We ran r²SCAN on Pd<sub>2</sub>CuAu (R3m) and found that its plasma frequency is 6.00 eV, its rms band velocity at the Fermi level is 6.13 ×10⁵ m/s, its interconnect figure of merit ρλ is 9.15 ×10⁻¹⁶ Ω m², its ħω_p,min is 5.11 eV, its highest plasma frequency ω<sub>p</sub> in any direction is 6.40 eV and its ρ<sub>0λ</sub> along the best axis is 7.53 ×10⁻¹⁶ Ω m². We ran r²SCAN on Ca<sub>5</sub>Pd<sub>2</sub>Au (I4/mcm) and found that its ε<sub>2</sub>^inter(3 eV) is 4.6 and its ε<sub>2</sub>^inter(5 eV) is 3.7. We ran r²SCAN on Nb6NiSn2 (P-62m) and found that its reflectance at 450 nm is 50 %, its reflectance at 550 nm is 55 %, its reflectance at 633 nm is 55 % and its reflectance at 650 nm is 55 %. When MoIrZn (P4mm) is calculated with r²SCAN, the nearest-neighbour bond length d(Ir–Zn) is 2.65 angstrom, the shortest Zn–Zn bond length is 2.65 angstrom and the nearest-neighbour bond length d(Mo–Ir) is 2.67 angstrom. When Ti2Au3 (P4/nmm) is calculated with r²SCAN, the mean Bader atomic volume of titanium is 11.2 Å3 and the mean Bader atomic volume of gold is 20.6 Å3. When NbNiSn (F-43m) is calculated with r²SCAN, the colour parameter L* is 82, the a* is -7, the yellowness (b*) is 2 and the C* is 8. We ran r²SCAN on Tl<sub>3</sub>VO<sub>4</sub> (Imm2) and found that its m*<sub>h</sub>,b is 0.61 m_0, its hole effective mass along [001] is 1.2 m_0 and its hole effective mass along [100] is 1.8 m_0. We ran r²SCAN on CdThTeO<sub>6</sub> (P-31c) and found that its electric field gradient V<sub>zz</sub> at Cd is 6.30 ×10²¹ V/m², its EFG asymmetry parameter η at the Cd site is 0.00, its electric field gradient V<sub>zz</sub> at Th is -3.26 ×10²¹ V/m², its EFG asymmetry parameter η at the Th site is 0.00, its Th quadrupolar coupling constant C<sub>Q</sub> (absolute value) is 245 MHz and its highest nuclear quadrupole resonance frequency of thorium is 73.4 MHz. When K<sub>2</sub>CdZn<sub>2</sub>O<sub>4</sub> (C2/m) is calculated with r²SCAN shifted to the HSE06 gap, the computed energy difference ΔE (absorption onset minus band gap) is 0.64 eV, the photon energy at which the direct absorption coefficient reaches 10 μm⁻¹ is 3.83 eV, the direct absorption coefficient at 589 nm is 0.00 per μm and the η<sub>max</sub> of an ideal 0.5 μm thick solar cell (direct transitions only) is 3.0 %. When KZn4Sb3O12 (R3) is calculated with GW (G0W0 from r²SCAN), the computed band gap is 4.27 eV. We ran r²SCAN on NaBa<sub>3</sub>Sm<sub>3</sub>Si<sub>6</sub>O<sub>20</sub> (Ama2) and found that its V/N is 15.0 Å^3/atom. We ran r²SCAN+U+rVV10 on K<sub>3</sub>Cu<sub>2</sub>NiBr<sub>9</sub> (C2/m) and found that its formation energy relative to the convex hull is 61 meV atom⁻¹ and its mass per unit volume is 4.20 g/cc.